| Crystal | Symmetry | Case | Method | DOS within ~0.4 eV of E_F [states/eV per atom] |
|---|---|---|---|---|
| La2Ni4GaSi3 | P-4m2 | Vac_Si^× (4-fold site), supercell of 30 atoms | AM05 | 0.782 |
| Ca3MgPd8 | R3m | - | DFT-HSE06 | 0.394 |
| Ag4GaSn | C2/m | Vac_Ag^× (next to 7 Ag, 1 Ga and 4 Sn), supercell of 24 atoms | DFT-HSE06 | 0.246 |
| Ta3W3Mo | R3m | Re_Mo, 1/4 substitution | DFT-r2SCAN | 0.560 |
| Zr4PtCu | P4/mmm | Au substituting for Pt, 1 in 4 | DFT-r2SCAN | 0.682 |
| ZrCu9Zn2 | C2/m | Vac_Cu^× (site 2 of 3), supercell of 36 atoms | DFT-HSE06 | 0.389 |
| Y4PtAu3 | Pmm2 | Vac_Pt^×, supercell of 32 atoms | GAM | 0.822 |
| Mg3Ni2Ga | Fd-3m | Vac_Ga^×, supercell of 24 atoms | DFT-PBEsol | 0.541 |